Ca2ScRuO6 (P21/c, No. 14)
functional: r2SCAN
bulk modulus: 169 GPa

MgP4 (magnesium tetraphosphide) (P21/c, No. 14)
functional: HSE06
computed least direct gap: 1.29 eV

Mn2Fe3Al3 (Immm)
functional: r2SCAN
volume: 13.1 Å³ per atom

ZrS (zirconium monosulfide) (P4/nmm, No. 129)
functional: r²SCAN, from the optical spectrum
plasma energy of the free electrons: 5.85 eV